We ran GGA-PBEsol on ScCuS2O8 (space group C2/m) and found that its V/N is 15 A^3/atom.

We ran SevenNet-l3i5 (machine-learned potential) on the lanthanum hafnium silver nitride LaHfAgN (space group Cmcm) (remark: without LO-TO splitting) and found that its highest phonon wavenumber at q = 0 (without LO–TO splitting) is 425 cm⁻¹.

We ran PBEsol+DMFT on Hf3Cr2C4N (space group R3m) and found that its computed energy band gap is 0.0 eV.

We ran HSE on Ga6AlP6As (space group R3m) (at 1 GPa) and found that its computed energy band gap is 2.0 eV.

We ran MACE-MPA-0 (machine-learned potential) on Cd2GeO4 (space group I4/mmm) and found that its heat of formation is -1.3 eV per atom.

When intermetallic UAu2 (space group Cmmm) (biaxially strained by +3% in the (001) plane, cell otherwise fixed) is calculated with HSE, the DOS within ~0.4 eV of E_F is 0.584 states/eV per atom and the mean in-plane stress σ_∥ (positive = tensile) is 7.272 GPa.

We ran GGA-PBEsol on Ce2PdIn8 (space group P4/mmm) (at 2 GPa) and found that its V/N is 23 A^3/atom.

We ran PET-OMat-S (machine-learned potential) on intermetallic ScCrMo4 (space group C2/m) and found that its V/N is 16 A^3/atom.

We ran TASK on double perovskite AlO6Sr2Ta (space group Fm-3m) (uniaxially strained by +1% along [110]) and found that its threshold energy for strong absorption (10 per micrometer) is 5.431 eV, its reflectivity R(λ = 589 nm) is 10.43 %, its n(589 nm) is 1.954, its imaginary refractive index (589 nm) is 0.000, its n(193 nm) is 1.951 and its imaginary refractive index (193 nm) is 1.466.

When BaAlSiF (space group P4/nmm) is calculated with r²SCAN, the a is 4.196 Å, the c lattice constant is 9.876 Å, the ρ is 4.037 g cm⁻³ and the mean nearest-neighbour distance is 2.595 Å.

We ran SevenNet-l3i5 (machine-learned potential) on WNbPt2 (space group Cmmm) and found that its lowest zone-center optical phonon frequency (negative if imaginary) is 20.36 cm⁻¹.

We ran r²SCAN-L on MgV2TaO6 (space group R3) and found that its largest local magnetic moment (spin contribution) is 2.209 Bohr magnetons.

We ran PET-MAD-S 1.6 (machine-learned potential) on SSe3SnW (space group Pm) (remark: doubtful: it includes the strain energy of another functional's geometry) and found that its heat of formation is -0.4 eV per atom.

When CuBiO2 (space group P21/m) (-1.5% biaxial strain in the (001) plane) is calculated with GGA-PBEsol (remark: doubtful), the static dielectric constant ε_0 is 24.

When Ge7Si6C (space group R3m) is calculated with r²SCAN, the DOS within ~0.4 eV of E_F is 0.057 states/eV per atom.

When intermetallic Pd6Mn5Fe (space group C2/m) is calculated with HSE (remark: not the ground state), the heat of formation is -0.5 eV per atom.

When CdSe3Te2Zn4 (space group Cm) (biaxially strained by +0.8% in the (001) plane) is calculated with r²SCAN, the electron band mass is 0.11 mₑ.

When an isolated sheet of MoS3SeW (uniaxially strained in-plane by +2%, normal to a shortest lattice vector, remaining dimensions unchanged) is calculated with HSE (remark: doubtful), the electron affinity (EA) is 4.3 eV.

When V3Co2Pt (space group P4/mmm) is calculated with MACE-MPA-0 (machine-learned potential), the B_0 is 199 GPa.

When intermetallic Ru2FeAl (space group Fm-3m) (biaxially strained by -1.6% in the (110) plane) is calculated with TM (remark: not the ground state), the total magnetic moment per atom is 0.8 μ_B/atom.

We ran HSE on SrAu2GeS2Se2 (space group P1) (remark: doubtful: the cells may differ in a second way, such as a distortion that only some of them made, so their differences needn't come from the stated change) and found that its computed energy band gap is 2.4 eV.

When intermetallic Y6FeBi2 (space group P-62m) is calculated with HSE, the DOS within ~0.2 eV of E_F is 0.563 states/eV per atom, the spin polarisation of the electronic states near the Fermi level is 57.92 % and the largest local magnetic moment (spin contribution) is 2.908 Bohr magnetons.

We ran GGA-PBEsol on Hg2MgS2Se (space group I4mm) and found that its heat of formation is -0.5 eV per atom.

In experiments on CaO3Te (phase not stated), the formation enthalpy is -1123 kJ/mol. We ran GGA-PBEsol on CaO3Te (space group P21/c) and found that its heat of formation is -2.0 eV per atom.